Mo (No. 229), vacancy-mediated aluminum diffusion, on Mo's site, paired with a vacancy of Mo | RPBE on r²SCAN geometries (remark: the same calculation in r2SCAN missed its lab check on differences between solutes) | Q with thermal equilibrium vacancies: 4.04 eV | diffusion activation energy at constant vacancy concentration: 1.25 eV
nitrogen-doped polar orthorhombic HfO2 (space group Pca2_1), N on 9.38% of anion sites, compensating V_O on 4.69% of O sites, stress-free, Hf32O55N6 cell | HSE06 on r²SCAN+rVV10 geometries (remark: not checked against measurements) | theoretical band gap (counting any defect levels): 4.8 eV
amorphous InGaZnO4 of low density (4.75 g/cm³), In atom (with a share of the trapped electrons; neighbours O at 2.21, 2.24 and 2.26 Å; nearest metal Zn at 2.76 Å; 3.15 Å from the defect) at interstitial H (charge -1; as a hydroxyl; nearest metals In at 2.6 Å, Zn at 2.7 Å, In at 2.7 Å, Ga at 3.0 Å and Ga at 3.1 Å) | LAK ΔSCF on r²SCAN geometries (remark: not checked against measurements; a learned potential made the glass; metals trap two of the electrons, and in HSE06 such forms are almost never as stable as charge +1; without the cell's charged background, about 0.2 eV higher per unit of positive charge) | In 3d core-level binding energy shift relative to the In average in the defect-free film: 0.08 eV
amorphous Al2O3 with 7.2 OH/nm², SnCl4 adsorbed, 1.11 nm² cell | r²SCAN+rVV10 (remark: not checked against measurements; one patch of a glass that a learned potential made; the slab has a lower form) | energy change on adsorption of the intact molecule (negative if bound): -1.61 eV
bare Ru(0001) surface, phenol adsorbed, 1.01 nm² cell | transition-state theory on rev-vdW-DF2//r²SCAN+rVV10 (remark: this method missed its lab check on desorption) | Arrhenius E_des for intact molecular desorption at 250 °C: 2.48 eV | log10 of the molecular desorption rate constant in s⁻¹ at 150 °C: -11.1 | log10 of the molecular desorption rate constant in s⁻¹ at 250 °C: -5.5 | log10 of the molecular desorption rate constant in s⁻¹ at 350 °C: -1.6 | log10 of the molecular desorption rate constant in s⁻¹ at 450 °C: 1.1
gas-phase dissociative ionization e⁻ + HfCl(NMe2)3 → Hf(NMe2)3 + Cl⁺ + 2 e⁻ | r²SCAN-D4//ωB97X-D3(BJ) (remark: not checked against measurements) | thermochemical threshold at 0 K: 18.67 eV
a-GaZnO (Ga:Zn = 1:1), O atom (bonded to 1 Ga and 2 Zn; 2.44 Å from the defect) at interstitial H (charge +1; as a hydroxyl; nearest metals Zn at 2.4 Å, Zn at 2.4 Å, Zn at 2.5 Å, Ga at 2.6 Å and Ga at 2.7 Å) | LAK on r²SCAN geometries (remark: such values missed their lab check; a learned potential made the glass; includes a lasting rearrangement of the glass; the sign means little, as η is near 1) | electric quadrupole coupling constant C_Q of the O-17 nucleus: -4.78 MHz
In-Ga-Zn oxide (amorphous, 4:1:1 metal atomic ratio), In atom (bonded to 6 O at 2.11 to 2.34 Å), defect-free, quenched sample 3 | HSE06 on r²SCAN geometries (remark: such values missed their lab check, which had only other elements; a learned potential made the glass) | ¹¹⁵In NQCC (C_Q): -217 MHz
HfO2 (P42/nmc), Nb on Hf's site | r²SCAN with HSE06 band edges (remark: less sure for a partly filled d or f shell; the host's gap may be too narrow; this method missed its lab check) | (0/+) CTL above the VBM: 4.13 eV | (0/+) CTL below the CBM: 2.24 eV | (-/0) CTL above the VBM: 4.53 eV | (-/0) CTL below the CBM: 1.83 eV
SiHBr⁻ formation by electron attachment to gas-phase SiHBrI with loss of a neutral iodine atom | r²SCAN-D4//ωB97X-D3(BJ) (remark: not checked against measurements) | thermochemical threshold at 0 K: 0.73 eV
Ir thermal ALD on Ir(111) with Ir(Me-amd)(CO)2 precursor and (CH3)3CNH2 co-reactant, doses: 10 Pa for 2 s then 100 Pa for 10 s, with 5 s purges, Me-amd: N,N'-dimethylacetamidinate | a mean-field microkinetic model on optB88-vdW//rev-vdW-DF2 (worse than guessing on published processes) (remark: this model missed its lab check; the model has no sink for the precursor's carbon, so any that stays limits growth; unlimited, CVD-like growth from an endless supply of gas, with solid C favoured; not yet steady) | net Ir GPC at 200 °C: 0.49 atoms/nm²
free pair of neutral zinc and palladium atoms, lowest electronic state found, relative to the separate atoms | scalar-relativistic PBE0 (remark: not checked against measurements) | pair interaction energy at an interatomic distance of 1.3 Å: 37.16 eV | pair interaction energy at an interatomic distance of 1.4 Å: 22.87 eV | pair interaction energy at an interatomic distance of 1.5 Å: 13.76 eV | pair interaction energy at an interatomic distance of 1.6 Å: 7.960 eV | pair interaction energy at an interatomic distance of 1.8 Å: 1.961 eV | pair interaction energy at an interatomic distance of 2 Å: -0.318 eV
HfO2/nitrided SiO2/Si(001), O atom (bonded to 2 Si at 1.69 to 1.75 Å and 1 Hf at 2.31 Å; 0.2 Å into the amorphous SiO2 from the SiO2/HfO2 interface nearest the channel's lower face) in a stack | r²SCAN ΔSCF on HSE06 geometries (remark: atoms' shifts narrowly missed their lab check; one small model of the interface; a final state kept from drawing electrons into an empty level) | O 1s BE shift (vs. mean line inside the a-SiO2 on top of the channel): 0.58 eV
one F atom replacing one O atom in amorphous In-Ga-Zn oxide (In:Ga:Zn atomic ratio 2:1:2), Fermi level at the conduction band minimum, against ½F2 and ½O2 | HSE06 (relaxed in HSE06) (remark: a learned potential made the glass; not checked against measurements; some sites trap no further electrons; some of its traps are shallow in r2SCAN, and may ionise in a larger cell) | standard deviation of the site-dependent formation energy for the charge state q = -1: 0.53 eV
Mo1 Si2 (No. 139), germanium hopping between interstitial positions | r2SCAN | μ(Ge) in the lowest-energy state: 0.0 μB | ΔV_rel (ground state): 21.3 Å³ | nearest germanium-silicon separation in the lowest-energy state: 2.53 Å | nearest germanium-molybdenum separation in the lowest-energy state: 2.57 Å
the second intermediate in the aqueous cleavage of the Si-H bond of Si(GeH3)2(OH)-H (a cluster model of SiGe) by F⁻, 3 further explicit waters, etchant at 1 mol/L, associative path; at this point: with the bond broken and a new group on the center | B3LYP-D4/C-PCM | silicon–hydrogen separation along the bond to the leaving group: 4.234 Å | silicon–fluorine distance in the new bond: 1.646 Å | angle subtended at the central atom by the added group and the leaving group: 62 degrees
otherwise Cl-covered Ge(001)-2×1, reaction Si3H8(g) → Si2H5* + SiH3* (dissociative adsorption) at the two atoms of one dimer (bare Ge and bare Ge), 2.56 nm² cell | transition-state theory on rev-vdW-DF2//r²SCAN+rVV10 (remark: r2SCAN+rVV10 missed its lab check on barriers; one fragment hasn't reached its own site) | decadic logarithm of the rate per available site in 1/s, from the gas phase over the barrier, at 1 Torr and 300 °C: 2.6 | decadic logarithm of the rate per available site in 1/s, from the gas phase over the barrier, at 1 Torr and 400 °C: 2.2 | decadic logarithm of the rate per available site in 1/s, from the gas phase over the barrier, at 1 Torr and 500 °C: 1.8 | base-10 logarithm of the rate constant (s⁻¹) at 300 °C, with the adsorbed state as the initial state: 8.4 | base-10 logarithm of the rate constant (s⁻¹) at 400 °C, with the adsorbed state as the initial state: 8.9 | base-10 logarithm of the rate constant (s⁻¹) at 500 °C, with the adsorbed state as the initial state: 9.2
dissociative electron attachment to gas-phase AgCl(C2H4) giving Ag(C2H4)⁻ (a weakly bound complex of fragments) + Cl | CCSD(T)//ωB97X-D3(BJ) (remark: not checked against measurements) | thermochemical threshold at 0 K: 2.89 eV
In-Ga-Zn oxide (amorphous, 3:1:2 metal atomic ratio), Zn atom (bonded to 4 O; 2.48 Å from the defect) at interstitial H (charge -1; as a hydroxyl; nearest metals Zn at 2.5 Å, Ga at 2.6 Å, Zn at 2.6 Å, Zn at 2.6 Å and In at 2.7 Å) | r2SCAN (remark: such values missed their lab check; a learned potential made the glass; it may ionize in a larger cell; metals trap two of the electrons, and in HSE06 such forms are almost never as stable as charge +1; includes a lasting rearrangement of the glass) | ⁶⁷Zn NQCC (C_Q): -25.4 MHz | electric-field-gradient (EFG) asymmetry η: 0.75
one Al atom replacing one Si atom 2.7 Å under the Si-terminated (011) face of IrSi, axes b < a < c | RPBE on rescaled rev-vdW-DF2 geometries (remark: the same calculation in rev-vdW-DF2 missed its lab check on pure metals) | substitution energy of Al for Si relative to bulk Al and bulk Si: 0.03 eV | segregation energy relative to the equivalent site 4.5 Å below the surface (negative if this site is favored): -0.24 eV
2×1-reconstructed Si(001) with all other surface sites terminated by H, reaction B(CH3)3(g) → B(CH3)2* + CH3* (dissociative adsorption) at the two atoms of one dimer (bare Si and bare Si), 2.36 nm² cell | transition-state theory on r²SCAN+rVV10 (remark: this method missed its lab check on barriers) | log_10 k(800 °C) for barrier crossing by the adsorbed reactant (k in s⁻¹): 11.6 | log_10 k(1000 °C) for barrier crossing by the adsorbed reactant (k in s⁻¹): 11.6
a-InGaO (In:Ga = 1:1), O atom (neighbours Ga at 1.91 Å (which has 5 O), In at 2.09 Å (4 O), In at 2.13 Å (5 O); 3.06 Å from the defect) at an O vacancy (charge 0; the missing O was bonded to 2 In and 1 Ga; nearest metals In at 1.8 Å, In at 2.3 Å, Ga at 3.0 Å, Ga at 3.1 Å and Ga at 3.3 Å) | r²SCAN ΔSCF (remark: not checked against measurements; a learned potential made the glass) | O 1s core-level binding energy shift relative to the O average in the defect-free film: -0.53 eV
gas-phase ion-pair dissociation e⁻ + IrHF3 → IrF3⁺ + H⁻ + e⁻ | CCSD(T)//ωB97X-D3(BJ) (remark: not checked against measurements; includes a large, rough spin-orbit shift; a ground state's spin is unsure) | thermochemical threshold at 0 K: 12.60 eV
alpha-AlF3, silicon at the fluorine position (Si_F) | HSE06 (remark: a charge may not be stable) | E_ZPL (electron capture, initial charge +2): 5.52 eV | relaxation energy for electron capture in charge state +2: 1.88 eV | average phonon energy ⟨ħω⟩ for electron trapping at a defect of charge +2: 70 meV | lower bound on the Huang–Rhys factor S for electron capture in charge state +2: 26.8 | classical ΔE_b for nonradiative electron capture at charge +2: 1.77 eV | PL peak position for radiative electron capture by the +2 charge state: 3.65 eV
a 6-atom Ag cluster on monolayer WS2, unreacted with the surface | r²SCAN+rVV10 (remark: this method missed its lab check; the flat form isn't level) | energy of the heaped or upright form less the flat-lying form: -0.24 eV
the gas-phase dissociation S2F2⁻ → SSF + F⁻, parent molecule: disulfur difluoride | ωB97M-V//ωB97X-D3(BJ) (remark: not checked against measurements) | D(0 K): 1.09 eV
surface dissociation step SiH3CH3* + * → SiH2CH3* + H* on Ni/Si-terminated NiSi(111) | harmonic transition-state theory on rev-vdW-DF2 (remark: this method missed its lab check on barriers) | base-10 logarithm of the forward reaction rate constant in s⁻¹ at 200 °C: 9.9 | base-10 logarithm of the forward reaction rate constant in s⁻¹ at 300 °C: 10.2 | base-10 logarithm of the forward reaction rate constant in s⁻¹ at 400 °C: 10.4 | common logarithm of the rate constant of the back reaction in s⁻¹ per site, at 300 °C and unit coverages: 0.8 | log10 of the reaction probability per gas-surface collision at 300 °C: -1.5
Cu (No. 225), fluorine hopping between interstitial positions, under 1 bar of F2, as if the solution stayed dilute and no compound formed | r²SCAN+rVV10 + harmonic transition-state theory on rescaled r²SCAN geometries and vibrations (remark: not checked against measurements) | common logarithm of the permeability coefficient in atoms per metre per second at 100 °C: 11.4 | common logarithm of the permeability coefficient in atoms per metre per second at 400 °C: 14.5 | common logarithm of the permeability coefficient in atoms per metre per second at 800 °C: 15.9
a free-standing (211) film of 5 cation layers cut from antipolar orthorhombic (Pbca) Hf0.5Zr0.5O2, indexed on a 10.0 × 5.2 × 5.1 Å cell, Hf and Zr in alternate planes, bare | r²SCAN+rVV10 (remark: not checked against measurements) | ⟨d_bond⟩ in cation layer 1 from the higher-E_vac face: 2.118 Å | ⟨d_bond⟩ in cation layer 2 from the higher-E_vac face: 2.140 Å | ⟨d_bond⟩ in cation layer 3 from the higher-E_vac face: 2.141 Å | ⟨d_bond⟩ in cation layer 4 from the higher-E_vac face: 2.140 Å | ⟨d_bond⟩ in cation layer 5 from the higher-E_vac face: 2.118 Å
Pb (Fm-3m), (111) surface, unreconstructed | r²SCAN+rVV10 on rescaled PBEsol geometries (remark: not checked against measurements) | specific surface energy: 0.5 J m⁻² [measured: Pb (Fm-3m): mean surface energy 0.56 J/m² (generally measured just below melting point)]
MoBr2⁻ formation by electron attachment to gas-phase MoClBr2 with loss of a neutral chlorine atom | PBE0-D3(BJ)//ωB97X-D3(BJ) (remark: not checked against measurements) | thermochemical threshold at 0 K: 1.33 eV
wurtzite GaN, manganese at the gallium position (Mn_Ga), in its lowest form at each charge | HSE06 (remark: not checked against measurements) | formation energy change ΔE_form at the VBM for defect charge +1 and a -1.5% hydrostatic change in cell volume: -6 meV | formation energy change ΔE_form at the VBM for defect charge +1 and a +1.5% hydrostatic change in cell volume: 4 meV | E_form(ε_biax = -2%) − E_form(ε_biax = 0), (001) plane, q = +1, E_F = E_V: -62 meV | E_form(ε_biax = +2%) − E_form(ε_biax = 0), (001) plane, q = +1, E_F = E_V: 5 meV | formation enthalpy change of the defect in charge state +1 with uniaxial loading along [100] to -1% strain, preferred orientation, Fermi energy at the valence-band edge: 20 meV | formation enthalpy change of the defect in charge state +1 with uniaxial loading along [100] to +1% strain, preferred orientation, Fermi energy at the valence-band edge: -24 meV